| Formula | Case | Theory | Remark | Result |
|---|---|---|---|---|
| Cl-covered Si(001)-2×1 with rebonded SB steps | reaction GeH2(g) + Cl* → GeH2Cl* (insertion in a surface bond) at a surface Si atom that is rebonded to a step, 4.73 nm² cell | transition-state theory on HSE06-D3(BJ)//r2SCAN+rVV10 | not checked against measurements | log10 of the rate of crossing the barrier in s⁻¹ (from the gas at 1 Torr, per free site, 400 °C) 2.1; log10 of the rate of crossing the barrier in s⁻¹ (from the gas at 1 Torr, per free site, 600 °C) 2.2; log10 of the rate of crossing the barrier in s⁻¹ (from the gas at 1 Torr, per free site, 800 °C) 2.2; log10 of the rate of crossing the barrier in s⁻¹ (from the gas at 1 Torr, per free site, 1000 °C) 2.3; log10 of the rate constant of crossing the barrier in s⁻¹ (from the adsorbed state, 400 °C) 3.9; log10 of the rate constant of crossing the barrier in s⁻¹ (from the adsorbed state, 600 °C) 6.1 |
| α-cristobalite SiO2(101) surface with 4.9 single silanols/nm² | etch step (*O)3SnF + H2O(g) → (*O)2SnF(OH)···*OH (H2O adding across the Sn-O back bond; Sn in place of the reacting Si atom), 1.63 nm² cell | transition-state theory on HSE06-D3(BJ)//r2SCAN+rVV10 with a CCSD(T) cluster correction | r2SCAN+rVV10 missed its lab check on barriers | log10 of the rate of crossing the barrier in s⁻¹ (from the gas at 1 Torr, per free site, 250 °C) 2.6; log10 of the rate of crossing the barrier in s⁻¹ (from the gas at 1 Torr, per free site, 600 °C) 2.3; log10 of the rate constant of crossing the barrier in s⁻¹ (from the adsorbed state, 25 °C) 1.3; log10 of the rate constant of crossing the barrier in s⁻¹ (from the adsorbed state, 250 °C) 6.3; log10 of the rate constant of crossing the barrier in s⁻¹ (from the adsorbed state, 600 °C) 9.1 |